{"formula": "Li₂Zn₄PtNi intermetallic", "sg": "R3̄m, rhombohedral", "xc": "PET-OMat-S (machine-learned potential)", "min. optical phonon freq. at Γ (imag. as negative) [1/cm]": 73.40}
{"formula": "ClOV", "case": "2D sheet, in-plane ε_xx = ε_yy = +2%", "xc": "r2SCAN+rVV10", "VBM depth below vacuum [eV]": 5.89}
{"formula": "NSc₃Se₃", "sg": "P6̄2m, hexagonal", "case": "+1.5% [112̄0] uniaxial strain", "xc": "GGA-PBEsol", "length of lattice vector a [Å]": 6.638, "unit-cell parameter c [Å]": 3.549, "mass density [g/cm3]": 4.682, "average nearest-neighbour interatomic distance [Å]": 2.315, "smallest first-neighbour distance of nitrogen [Å]": 1.917, "distance from N to its farthest first-shell neighbor [Å]": 1.923}
{"formula": "BaY₂MnO₅ (barium yttrium manganese oxide)", "sg": "I4/mcm, tetragonal", "xc": "PBE+U", "formation enthalpy [eV atom⁻¹]": -3.25}